When Sc2Rh4Ag2B [I4/mmm] is calculated with HSE06 (remark: doubtful: it includes the strain energy of another functional's geometry), the formation energy is -0.72 eV per atom.